- Sr2Au3Ga4Bi (P-4m2): r²SCAN ε″ (interband, 0.5 eV) 61, ε″ (interband, 0.75 eV) 69, ε″ (interband, 1 eV) 47, ε″ (interband, 1.25 eV) 32, ε″ (interband, 1.5 eV) 25, ε″ (interband, 2 eV) 17
- Sc2MgPd4Ga (R-3m): r²SCAN mean ε2 over 800–2500 nm (interband only, no Drude term) 27